| Crystal | Space group | Case | Theory | Remark | Defect formation energy [eV] |
|---|---|---|---|---|---|
| GaAl2As3 | Pm, monoclinic | Al_As^0 defect (site 6 of 6), 24-atom cell, chemical potentials of the pure elements | LAK | doubtful: it includes the strain energy of another functional's geometry | 3.67 |